| crystal | symmetry | case | functional | remark | result |
|---|---|---|---|---|---|
| Ga2TiZr2 | P4/mbm | - | BEEF-vdW | - | N(E) within ~0.2 eV of EF 0.869 states/eV per atom; spin polarization near EF -5.51 %; maximum local spin moment 0.877 μB |
| AgGa2Pt2 | P4/mbm | (100) surface, slab thickness = 11.1 Å | HISS | - | vacuum work function 5.10 eV |
| As2Sb2Se2Te | Pm | - | HSE06 | doubtful: it includes the strain energy of another functional's geometry | mixing enthalpy with respect to R-3m As2Sb2Te3 and R-3m As2Sb2Se3 12.39 meV atom⁻¹ |
| SrCu2O2 | I41/amd | P substituting for O, 1 in 20 | SevenNet-l3i5 (machine-learned potential) | - | substitutional energy 3.42 eV |
| SiO2 | P1 | Nb substituting for Si (site 2 of 4), 25% Nb | evGW@r²SCAN | - | calculated E_LUMO − E_HOMO 5.151 eV |
| CaRh9Y2 | C2/m | neutral Rh vacancy (VRh) (site 1 of 3), 36 atoms/cell | HSE06 | - | N(E) within ~0.4 eV of EF 0.633 states/eV per atom |
| CaCo4Ge4La | P4/mmm | (101) surface, slab thickness = 14.8 Å | r²SCAN | - | vacuum work function 4.41 eV |
| Ag2CdI4 | I-42m | (101) surface, 22.7 Å film | PBEsol | - | electron affinity 4.02 eV |
| Pd2Sc3Zn7 | C2/m | neutral Sc vacancy (VSc) (15-fold site), 36 atoms per supercell, pure elements as reference | HSE06 | doubtful: it includes the strain energy of another functional's geometry | formation energy 1.54 eV |
| KNa2VO4 | I-42m | (100) surface, 5.7 Å film | PBEsol | - | surface energy σ 0.43 J/m2 |
| CuO6Ta2 | P-1 | (001) surface, slab thickness = 11.9 Å | r²SCAN+D3(BJ)-ATM | not the ground state | magnetic moment 0.11 μB per atom |
| InMg2PtSr | I4mm | (100) surface, slab thickness = 8.7 Å | HSE06 | doubtful: it includes the strain energy of another functional's geometry | surface energy σ 0.79 J/m2 |
| cubic spinel Ga2O4Zn | - | substitutional Ni impurity at the Zn site (NiZn), sublattice concentration 1/4 | r²SCAN+rVV10 | - | M_tot per cell 2 μB; maximum local spin moment 1.616 μB |
| T′-phase CuLa2O4 | - | substitutional Br impurity at the O site (BrO) (4-fold site), 12.5% Br doping | HSE12s | - | N(E) within ~0.4 eV of EF 0.177 states/eV per atom |
| CY3 | - | thin film exposing the (11-20) face, around 7 angstroms thick, outermost yttrium swapped out for lanthanum | r²SCAN | - | N(E) within ~0.2 eV of EF 0.817 states/eV per atom |
| Ca2Sr2Zn3 | R-3m | (0001) surface, slab thickness = 8.8 Å | HSE06 | - | vacuum work function 2.42 eV |
| Ge2Si3 | I4_1 | neutral Li in an interstitial position (Li_i), 40 atoms/cell | r²SCAN | - | maximum host-atom displacement Δr_max 0.089 Å |
| C2GeSi11 | R3m | substitutional O impurity at the C site (OC) (site 1 of 2), sublattice concentration 1/6 | PBEsol | - | substitutional energy -4.32 eV |
| Hf3N5NbTi | R3m | - | r²SCAN | - | cell length a 3.148 Å; length of lattice vector c 38.52 Å |
| AgCu2PSe4 | I-42m | substitutional Co impurity at the Cu site (CoCu), sublattice concentration 1/8 | CAM-B3LYP | - | M_tot per cell 2.006 μB; maximum local spin moment 1.885 μB |
| Ca3O4Sr | Pm-3m | substitutional Sc impurity at the Sr site (ScSr), sublattice concentration 1/4 | SCAN | doubtful: the moment doesn't fit the electron count, so bands are partly filled on this k-mesh | M_tot per cell 0.778 μB; maximum local spin moment 0.110 μB |
| CuLuSi | P6_3/mmc | (11-20) surface, slab thickness = 4.1 Å | r²SCAN | - | nearest-neighbor distance averaged over all atoms 2.503 Å; distance between the top and bottom atomic planes of the slab 2.148 Å; closest atom–atom distance 2.391 Å |
| Pd3V | Pm-3m | (111) surface, slab thickness = 11.1 Å | PET-OMat-S (machine-learned potential) | - | surface energy σ 1.47 J/m2 |
| Se3V2 | - | neutral Se vacancy (Vac_Se) (site 3 of 3) in a sheet, 30 atoms/cell | PBEsol | - | vacuum work function 4.92 eV |